First-principles data

Calculations on CsRbGeCl6 [#216] with r²SCAN+rVV10 yield an E_form of -1.72 eV/atom.